Simulation summary

amorphous Ti38B25N37 with one Ti atom replaced by Hf, site-averaged | r²SCAN (remark: not checked against measurements; a learned potential made the glass; sites were chosen for an easy hop of the host's atom) | binding energy to a neighbouring Ti vacancy (positive if they attract): 0.35 eV | barrier to hop into a neighbouring Ti vacancy: 1.07 eV | activation energy of the vacancy hop relative to Ti's own (barrier difference less binding): -0.48 eV
Ga7AlAs8 (gallium aluminum arsenide) (F-43m, cubic), substitutional Ta impurity at the Al site (TaAl), ordered alloy | r²SCAN with HSE06 band edges (remark: spin-orbit coupling matters here, and is left out; less sure for a partly filled d or f shell; a charge may not be stable) | transition level above valence band (+2/+1): 0.23 eV | transition level below conduction band (+2/+1): 1.25 eV
NiSi (nickel monosilicide) (Pnma, orthorhombic), one O atom captured by the Ni monovacancy, O adjacent to 3 Si | r²SCAN (remark: rough, from a coarse k-mesh) | relaxation volume: 1.4 Å³
AlN(10-10), with one NH2 on each top Al and one H on each top N, F atom (in F5W; bonded to W; accepting an H bond from N) of reacted WF6 (split into F5H2NW (with NH2 from the slab, on N) and F (on Al)), coverage 1.08 per nm² | r²SCAN ΔSCF on r²SCAN+rVV10 geometries (remark: its lab check passed, but had no case like this; other products may be lower) | core-level F 1s binding energy (from the vacuum level of the adsorbate-free surface, calibrated to one measured line): 689.73 eV
sphalerite-type cadmium telluride, complex formed by the H interstitial and the H interstitial (H_{i}–H_{i}), charge 0, D2d symmetry, local vibrational mode: the 2nd highest of 5, mainly a rattling of the whole H2 molecule, 2-fold degenerate | r²SCAN | harmonic wavenumber: 480 cm-1 | harmonic wavenumber (64-site cell, one k-point): 491 cm-1 | harmonic wavenumber (D in place of H at both of the defect's H): 341 cm-1
amorphous oxide of In and Zn in the atomic ratio 1:1, O atom (bonded to 1 In and 3 Zn; 2.94 Å from the defect) at interstitial H (charge -1; as H on metal; nearest metals Zn at 1.7 Å, In at 1.9 Å, Zn at 2.9 Å, Zn at 3.3 Å and Zn at 3.4 Å) | r²SCAN (remark: not checked against measurements; a learned potential made the glass; usually not the lowest form at this charge; includes a lasting rearrangement of the glass; without the cell's charged background, about 0.2 eV higher per unit of positive charge; with the core hole its sign may differ) | initial-state O 1s binding-energy shift (relative to its element's mean in the defect-free film): -0.19 eV | initial-state O 1s binding-energy shift (relative to the same atom without the defect): 0.17 eV
cyclo-CCCHCHCHCH_ads at the Si/Ti-terminated Ti5Si3(0001) surface | RPBE//rev-vdW-DF2 (remark: the same calculation in rev-vdW-DF2 missed its lab check; the program warned about an electronic state) | formation energy (against CH4(g) and H2(g)): 6.64 eV
Zr (zirconium) (P63/mmc, hexagonal), Ca impurity | optB86b-vdW on r²SCAN geometries (remark: the same calculation in r2SCAN missed its lab check on differences between solutes) | equilibrium activation energy of diffusion by vacancies, from its most stable site: 2.63 eV
amorphous mixed oxide of indium, gallium and zinc in the atomic proportions 2:3:1, In atom (bonded to 5 O; to 4 O without the defect; 3.87 Å from the defect) at an O vacancy (charge +2; the missing O was bonded to 1 In and 2 Ga; nearest metals Ga at 1.9 Å, Ga at 2.3 Å, In at 2.5 Å, In at 3.0 Å and Ga at 3.2 Å) | r²SCAN (remark: not checked against measurements; a learned potential made the glass; without the cell's charged background, about 0.2 eV higher per unit of positive charge; with the core hole its sign may differ) | initial-state In 1s binding-energy shift (relative to its element's mean in the defect-free film): 0.38 eV | initial-state In 1s binding-energy shift (relative to the same atom without the defect): 0.20 eV
O transfer to the surface (MoO2Br2* → MoOBr2* + O*) on the Si-terminated (112) slab of tetragonal MoSi2 with a preadsorbed Mo layer of 19.4 atoms nm⁻², slab area 1.24 × 10⁻¹⁴ cm² per cell | RPBE//rev-vdW-DF2 (remark: the barrier may be far too high, as the path may not begin at the reactant's lowest pose) | energy of the transition state relative to the gas-phase reactant: -4.61 eV
InAl3P4 (indium aluminum phosphide) (P-43m, cubic), substitutional C impurity at the In site (CIn), atomically ordered alloy, each species in equilibrium with its pure elemental phase | rev-vdW-DF2 with HSE06 band edges (remark: not checked against measurements) | formation energy with Fermi level in mid gap: 3.64 eV | most stable charge with Fermi level in mid gap: 1 e
Zn/Zr co-substituted AlN in the layered hexagonal phase, kept flat, with cation-site fractions of 16.7% and 16.7%, respectively, epitaxially strained to the (0001) plane of the wurtzite phase at -1% biaxial strain, single Al32Zn8Zr8N48 SQS | PBEsol (remark: not checked against measurements) | lattice constant a: 3.193 Å | lattice constant c: 4.691 Å
elementary step CH3CH2OH* → CH2CH2OH* + H* on the Ru(0001) surface precovered by 1.9 chd nm⁻², 1.59 nm² cell, chd: 1,3-cyclohexadiene | rev-vdW-DF2 (remark: not checked against measurements) | reaction energy (each species adsorbed separately): -0.13 eV
reaction WOF4* + Si* → WOF3* + SiF* on Si-terminated tetragonal WSi2(112) precovered with 12.9 O per nm², slab area 1.24 × 10⁻¹⁴ cm² per cell | RPBE//rev-vdW-DF2 (remark: the barrier may be too high, as the path starts above the reactants' lowest state; the surface itself rearranges; the layer rearranges into a higher form than its reference, and a lower one may exist; may include a further rebuilding of the surface; the clean surface was searched harder than the layer; it binds differently on the clean surface) | energy of the transition state less that on the clean surface, both relative to the gas: 3.50 eV
HfZrO4 (HZO) (Pc, monoclinic), complex formed by a substitutional Al impurity at the Hf site and a substitutional Ta impurity at the Hf site (AlHf–TaHf), polar orthorhombic phase, Hf and Zr in alternate (001) planes, charge +1, spin 1/2, about C1 symmetry, nucleus: Ta with 7 O at 1.92 to 2.28 Å, part of the defect, 4.18 Å from the atom with the most spin | PBEsol on HSE06 geometries (remark: transition-metal guests' couplings missed their lab check; the PAW potential made test molecules' isotropic parts too large; the isotropic part lacks core polarization) | isotropic ¹⁸¹Ta hyperfine coupling a: 0.01 MHz
alpha-quartz SiO2 (P3221), Hg on Si's site, charge +1, spin 3/2, about C1 symmetry, nucleus: O with 1 Si at 1.69 Å and 1 Hg at 1.98 Å, 2.99 Å from the atom with the most spin | r²SCAN on HSE06 geometries (remark: a lower, rearranged state exists; the ground state is unsure; in a test radical the isotropic part was over 25% off the all-electron value) | isotropic ¹⁷O hyperfine coupling a: -21.8 MHz | axial ¹⁷O hyperfine coupling b (A∥ = a + 2b): -28.9 MHz